First-principles data

* unimolecular decomposition of the isolated SiH2(OH)2 cation to SiH2(OH) + OH⁺: ωB97M-V//ωB97X-D3(BJ) (remark: not checked against measurements) dissociation energy at 0 K 8.03 eV